At the r2SCAN meta-GGA level, C4 Hf6 Pt1 in #63 shows an atomic volume of 14.6 A^3/atom. Experiment gives ZnSe0.5Te0.5 (alloy, F-43m) a band gap of 2.12 eV. At the HSE06 hybrid DFT level, Se1 Te1 Zn2 in #160 shows a calculated band-gap energy of 1.47 eV.